Computed values

AlN (10-10) surface, otherwise clean, reaction GeH4(g) + NH2* → NH(GeH3)* + H2(g) (exchange with a surface group; the molecule's Ge atom gives one of its own H atoms to the leaving group, and takes the surface's) at a surface Al atom, next to an H-covered N atom, in-plane cell area 1.23 nm²; r²SCAN+rVV10 (remark: the reference surface relaxed to a lower form; the surface rearranged as it relaxed); formed Ge-N bond length in the final state (FS) 1.82 Å; formed Ge-H bond length in the final state (FS) 1.53 Å